formula & space group & case & functional & remark & result \\
\hline
shorted Pt(111)/w-Al$_{0.67}$Sc$_{0.33}$N(0001)/W(110) stack, listed bottom/film/top & - & 8 cation planes thick, ordered alloy with zigzag chains of the rarer cation, fcc Pt and bcc W strained to fit the film, abrupt single-domain model, polarized away from the top interface & r2SCAN+rVV10 & the same calculation in HSE06 missed its lab check; an electrode reconstructed & n-type Schottky barrier with polarisation pointing away from the interface 1.02 eV; n-type Schottky barrier with polarisation pointing towards the interface 2.22 eV; Φ$_{p}$ (P pointing away from the interface) 2.39 eV; Schottky barrier for holes Φ$_{Bp}$ (P toward the contact) 1.18 eV \\
Si$_{3}$N$_{4}$/GaN system (polar GaN orientations) & - & Si atom (bonded to 4 N at 1.70 to 1.78 Å; 3.4 Å from the defect's centre; 3.2 Å into the amorphous Si3N4 from the interface at the N face (000-1) of GaN) at an N vacancy (charge +1; 4.0 Å into the amorphous Si3N4 from the interface at the N face (000-1) of GaN) in a stack & HSE06 ΔSCF & atoms' shifts narrowly missed their lab check; one small model of the interface; the frozen core made Si's shifts 12% too large in test molecules & Si 2p chemical shift relative to the same atom in the absence of the defect 1.06 eV \\
amorphous Ga-Zn-O with Ga:Zn = 2:1 & - & O atom (bonded to 2 Ga and 1 Zn; 3.54 Å from the defect) at interstitial H (charge +1; as a hydroxyl; nearest metals Zn at 2.3 Å, Ga at 2.4 Å, Zn at 2.5 Å, Ga at 2.7 Å and Ga at 3.2 Å) & HSE06 on r2SCAN geometries & such values missed their lab check; a learned potential made the glass; includes a lasting rearrangement of the glass & ¹⁷O NMR quadrupolar coupling parameter C_Q 6.07 MHz \\
adsorbed Al atom on suspended monolayer SnSe with the puckered, black-phosphorus-like structure & - & - & hybrid DFT (HSE06) & such sites, shapes and spins missed their lab check & out-of-plane height of Al above the monolayer's outer atomic plane in the +1 charge state 1.56 Å; Bader (QTAIM) charge of the Al atom, q = +1 0.79 e; spin magnetic moment per supercell, charge state 0 1 Bohr magnetons; Al–Se bond length to the nearest neighbor (q = 0) 2.51 Å; out-of-plane height of Al above the monolayer's outer atomic plane in the 0 charge state 1.66 Å; Bader (QTAIM) charge of the Al atom, q = 0 0.64 e \\
Ni$_{4}$W & I4/m & - & TASK & not checked against measurements & ρ₀λ product along a (constant mean free path approximation) 15.4 ×10⁻¹⁶ Ω m²; (ρ₀λ)_c, constant mean free path 8.66 ×10⁻¹⁶ Ω m²; ρλ averaged over directions at constant λ 12.2 ×10⁻¹⁶ Ω m² \\
pristine am-Al$_{2}$O$_{3}$ surface & - & surface O atom (bonded to 2 Al, and to C of the adsorbate; 0.1 Å above the adsorbate-free surface's top heavy atom) beside intact adsorbed acetylacetone (enol), coverage 0.90 × 10¹⁴ cm⁻² & r2SCAN on r2SCAN+rVV10 geometries & one small patch, and a learned potential made the glass; at best metastable, as a reacted form is lower & ground-state Bader charge of O -1.41 e; Bader charge on core-ionised O, counting the hole's positive charge -0.81 e \\
bare β-Si3N4(0001) & - & O atom (bonded to C and Ti, and to Si of the surface; one of 2 alike) of intact adsorbed Ti(OiPr)4, coverage 0.67 per nm² & PBEsol ΔSCF on r2SCAN+rVV10 geometries & its lab check passed, but had no case like this; the surface is metastable, as it has a lower form & O 1s core-level binding energy (CLBE, from the surface's pre-adsorption vacuum level, aligned to one measured peak) 538.42 eV \\
N2O adsorbed on Ru(0001) precovered with 5.9 CH3 per nm² & - & 1.02 nm² cell & r2SCAN+rVV10//rev-vdW-DF2 & the same calculation in rev-vdW-DF2 missed its lab check on clean surfaces & energy of adsorption (negative = exothermic) -1.19 eV \\